Simulation summary

lone Ag adatom at a square-microfaceted A step on Os(0001) by transition-state theory on RPBE with r²SCAN+rVV10's prefactor (remark: the same calculation in r2SCAN+rVV10 missed its lab check on barriers) => hop-over (roll-over) step-descent rate per path at 25 °C 1.7e+10 s⁻¹, hop-over (roll-over) step-descent rate per path at 100 °C 4.1e+10 s⁻¹
cleavage of the Hf–O bond of Hf(OSiH$_3$)$_2$(OH)–OSiH$_3$, a molecular model of hafnium silicate, by HF together with H$_3$O⁺ in water, 3 extra explicit H2O, [preassociated etchant] = 1 M, via initial coordination of the entering group to the metal by ωB97M-V/C-PCM//B3LYP-D4 (remark: this method missed its lab check; in ωB97M-V/SMD it lies below a neighboring minimum, so is no barrier from that side; includes the metal's uptake of water; the metal may hold too few waters; forms with a further bridge, which can be much lower, were left out) => ΔG‡(TS2, H transfer) measured from the separated reactants at 25 °C -112.9 kJ/mol
m-ZrO$_2$, silicon–niobium complex ($\mathrm{Si_{Zr}}$–$\mathrm{Nb_{Zr}}$), charge 0, spin 1/2, about C1 symmetry, nucleus: Si with 4 O at 1.64 to 1.72 Å, part of the defect, 3.8 Å from the atom with the most spin by HSE06 => local spin population from Voronoi analysis 0.001 electrons
S-doped InSb (F-43m, 4.5×10²⁰ cm⁻³, 3.12% of Sb sites substituted), neutral dopants in a periodic supercell, lattice constants fixed at the undoped r2SCAN+rVV10 values, without SOC by TASK on r²SCAN geometries (remark: not checked against measurements; the Fermi level is uncertain; the sampled k-points may miss some valleys) => ε$_F$ − ε$_c$ 1.076 eV
metal-ferroelectric-metal stack of (001)-oriented P4mm KNbO$_3$ and V(001) electrodes at zero bias, 16 cation planes thick, ending in NbO2 below and KO above, bcc V strained to fit the film, abrupt single-domain model, polarized away from the top interface, reached by spontaneous reversal from the opposite polarity by r²SCAN+rVV10 (remark: not checked against measurements; the electrode is strained by up to 5.8%; carriers spilled into the film in r2SCAN+rVV10, so barriers and fields reflect a pinned band edge, not the interface) => out-of-plane polarization of the mid-film structure, evaluated at zero field 38.7 μC/cm2
acid-promoted Si-C bond cleavage of Si(OH)$_3$-C$_2$H$_5$ by H$_3$O⁺ in aqueous solution, a cluster model for as-deposited and plasma-treated low-k dielectrics, microsolvated by 3 extra waters, 1 mol/L etchant, direct reaction without forming an adduct, not the most favorable path found by ωB97M-V/C-PCM//B3LYP-D4 (remark: this method missed its lab check; probably too high, as the hydronium must stay beside the bond) => activation free energy at 25 °C (largest rise from the reactants or any earlier minimum) 178.7 kJ/mol
[Pb(C$_4$H$_4$O$_6$)(H$_2$O)$_2$] = [Pb(C$_4$H$_3$O$_6$)(H$_2$O)$_2$]⁻ + H⁺ in aqueous solution, ligand, in any protonation state: L-tartrate by PBE0-D3(BJ)/SMD//B3LYP-D4 with 12 explicit outer waters (remark: the same calculation in ωB97M-V/SMD missed its lab check; the method's mean absolute error on like measurements is 2.2 log units) => −log K$_a$ at 25 °C 5.6
cyclo[CCH(O)CH$_2$CH$_2$CHCHCH$_2$CH$_2$](ads) + O(ads) → cyclo[CCH(O)CH$_2$CH$_2$CCHCH$_2$CH$_2$](ads) + OH(ads) on Ir(100) by RPBE//rev-vdW-DF2 (remark: not checked against measurements) => reaction energy with each species adsorbed separately -0.59 eV
Si(100)-(2×1), with one H on each dimer atom, reaction Si-H* + VOCl3 → Si-VOCl2* + HCl (ligand exchange on a hydrogen-ended surface), 1.18 nm² cell by r²SCAN+rVV10 => length of the newly formed V-Si bond in the product 2.48 Å
bare (110)-oriented RuAl surface, ordered monolayer of the thiol C2H6S (R-SH → RS* + ½ H2, R = ethyl), areal density 3.19 nm⁻², 2-molecule supercell by optB88-vdW on rev-vdW-DF2 geometries (remark: not checked against measurements; r2SCAN+rVV10's magnetism here may be an artefact) => energy change per molecule on reaction of the gas with the uncoated surface (negative if energy is released) -2.15 eV
wurtzite-type AlN with calcium substituted on 16.7% and zirconium on 16.7% of the cation sites, (0001) film, equibiaxial strain -2%, one SQS realization (Al$_{32}$Ca$_8$Zr$_8$N$_{48}$), lowest unconstrained path found for polarization switching in 48 f.u. by HSE06 on r²SCAN+rVV10 geometries (remark: not checked against measurements) => activation barrier for ferroelectric switching 34.4 meV per formula unit
NbCl$_5$ on Si-terminated NbSi$_2$(10$\bar{1}$2) with a preadsorbed N(CH$_3$)$_2$ density of 3.3 × 10¹⁴ cm⁻², periodic surface cell of 1.53 square nanometres by RPBE//rev-vdW-DF2 (remark: the same calculation in rev-vdW-DF2 missed its lab check on clean surfaces; the layer rearranges into a higher form than its reference, and a lower one may exist; it may split as it lands; the search may have missed a lower arrangement of the layer) => change in adsorption energy relative to the clean surface (positive = weaker binding) 1.99 eV
reaction Ta(N(CH3)2)5(NH)* + H* → Ta(N(CH3)2)4(NH)* + HN(CH3)2* on N-terminated ε-TaN(10-11) by RPBE//rev-vdW-DF2 => ΔE‡ from the separately adsorbed reactants 1.70 eV
InAlP2 (P-4m2), Pt on In's site by r²SCAN with HSE06 band edges => zero-phonon energy for electron capture at a centre of charge 0 1.14 eV, reorganisation energy λ for electron capture by a centre of charge 0 0.20 eV, avg. phonon energy (e⁻ capture at q = 0) 36 meV, lower bound on the Huang–Rhys factor S for electron capture in charge state 0 5.5, classical energy barrier to non-radiative electron capture by the defect in charge state 0 1.13 eV, 300 K emission peak width (FWHM) for capture of a CBM electron by the 0 charge state 0.26 eV
bare (001) surface of monoclinic HfO$_2$, surface O atom (bonded to 2 Hf, and to Si of the adsorbate; level with the adsorbate-free surface's top heavy atom) beside intact adsorbed SiH4, coverage = 0.95/nm2 by r²SCAN on r²SCAN+rVV10 geometries (remark: the surface is metastable, as it has a lower form; at best metastable, as a reacted form is lower; a bond of the surface opens) => O Bader charge (ground state) -1.48 e, O Bader charge (core-hole state, incl. hole charge) -0.88 e
GaMe3 adsorbed on α-cristobalite SiO2(101) with 4.9 OCH3 per nm², molecularly adsorbed at 0.61 per nm² by r²SCAN+rVV10 (remark: at best metastable, as a reacted form is lower in r2SCAN+rVV10) => slab deformation energy 0.21 eV, deformation energy of the adsorbate 0.12 eV, adsorbate-surface interaction energy relative to the deformed fragments -1.07 eV, nonlocal correlation contribution to the adsorption energy (dispersion) -0.40 eV
(0001) face of alpha-phase Al$_2$O$_3$, hydroxylated to 5.1 terminally bound and 5.1 bridge-bonded OH per nm², C atom (bonded to H and 2 C; one of 3 alike) of intact adsorbed pyridine, coverage = 0.73/nm2 by r²SCAN on r²SCAN+rVV10 geometries (remark: a bond of the surface opens) => C Bader charge (ground state) 0.01 e, C Bader charge (core-hole state, incl. hole charge) -1.24 e, number of electrons gained by the adsorbate on core-hole formation from Bader analysis, which overestimates the charge transfer 0.11, initial-state ΔBE(C 1s) range across like atoms (max − min) 0.35 eV
interstitial Cu at the Σ5 (310)[001] symmetric tilt grain boundary in rock-salt TiN, ground-state interstitial site, Γ = 1/0.57 atoms/nm² by r2SCAN (remark: not checked against measurements) => energy of the segregated solute minus that of the solute at an interstitial site in bulk TiN -5.65 eV
Pt (Fm$\bar{3}$m), As solute atom at an Pt lattice site, coherent TB on (111), by PBEsol on r²SCAN geometries (remark: not checked against measurements) => segregation energy at the site closest to the fault plane (negative = bound) -0.048 eV
bare β-Ga$_2$O$_3$(010) slab, etch step *OH + *OH → *O + H2O(g) (H2O forming from OH and a neighbouring OH; once the site has reacted with 2 HF), lateral cell size: 1.37 nm² by r²SCAN+rVV10 (remark: not checked against measurements; a higher saddle may lie on the way; the initial surface may have a lower form; the product is barely a minimum; the saddle covers only a later part of the step; the saddle covers only part of the step; the surface is metastable, as it has a lower form) => ΔE‡_rev (adsorbed products → TS) 0.01 eV
CoCp(CO)2 adsorbed on bare wurtzite ZnO(10-10), molecularly adsorbed at 0.75 per nm² by rev-vdW-DF2//r²SCAN+rVV10 (remark: not checked against measurements) => adsorption energy E$_{ads}$ (negative = exothermic) -1.69 eV
amorphous In-Zn oxide (In:Zn = 1:2), O atom (bonded to 2 In and 2 Zn; 2.77 Å from the defect) at interstitial H (charge -1; as a hydroxyl; nearest metals Zn at 2.5 Å, Zn at 2.5 Å, In at 2.7 Å, In at 2.9 Å and Zn at 3.0 Å) by HSE06 on r²SCAN geometries (remark: such values missed their lab check; a learned potential made the glass; it may ionize in a larger cell; metals trap two of the electrons, and in HSE06 such forms are almost never as stable as charge +1; includes a lasting rearrangement of the glass) => oxygen-17 quadrupolar coupling C_Q -2.09 MHz
α-In$_2$Se$_3$-type In$_2$S$_3$ bilayer with AbBcA BaCcB stacking and the fourfold-coordinated cations of both layers away from the interface, anion sites in capitals, lowest plane first, at a biaxial strain of +4% by rev-vdW-DF2 (remark: not checked against measurements) => VBM relative to the vacuum level above -5.572 eV, CBM vs. vacuum (top surface) -5.164 eV
amorphous In-Ga-O with In:Ga = 1:5, O atom (bonded to 3 Ga; 3.08 Å from the defect) at an O vacancy (charge +2; the missing O was bonded to 4 Ga; nearest metals Ga at 2.2 Å, Ga at 2.3 Å, Ga at 3.1 Å, Ga at 3.1 Å and Ga at 3.1 Å) by HSE06 on r²SCAN geometries (remark: such values missed their lab check; a learned potential made the glass; includes a lasting rearrangement of the glass) => oxygen-17 quadrupolar coupling C_Q 5.67 MHz